First-principles data

When Bi2Pd (froodite, C2/m) is measured, the density is 11.5 g/cm³ (synthetic, measured).
Task: estimate the r2SCAN result for monoclinic Bi$_2$Pd in C2/m, no. 12.
Answer: a 4.794 angstrom, unit-cell parameter b 4.804 angstrom, lattice constant c 6.953 angstrom, ρ$_{calc}$ 11.54 g/cm3, nearest-neighbor distance averaged over all atoms 2.961 angstrom and average distance from Pd to its 8 nearest neighbors 2.970 angstrom

Q: What does HSE06 give for C16 RhZr$_2$ (remark: without LO-TO splitting)?
A: The highest-frequency Γ mode without LO–TO splitting is 209 cm⁻¹.

Q: What does TM give for monoclinic CN$_2$Ti$_6$Zr$_3$ in C2/m, no. 12?
A: The electronic DOS in a window of about ±0.4 eV centered on the Fermi energy is 0.710 states/eV per atom.

Task: estimate the PBEsol result for InRhTe2 in R-3m.
Answer: calculated energy gap 0.00 eV

Task: estimate the HISS result for In4PNSb2 in Amm2.
Answer: electronic DOS in a window of about ±0.2 eV centered on the Fermi energy 0.126 states/eV per atom

Task: estimate the PET-MAD-S 1.6 (machine-learned potential) result for cubic BeF$_6$NaRb$_2$ in Fm-3m, no. 225.
Answer: frequency of the lowest Γ-point optical mode (negative values denote imaginary frequencies) 98.70 cm⁻¹

Task: estimate the vdW-DF-C09 result for orthorhombic AlMg$_2$Pd$_2$ in Immm, no. 71.
Answer: electronic DOS in a window of about ±0.2 eV centered on the Fermi energy 0.375 states/eV per atom

Q: What does PBEsol give for LiHTe in P21/m?
A: The E$_{form}$ is -0.34 eV per atom.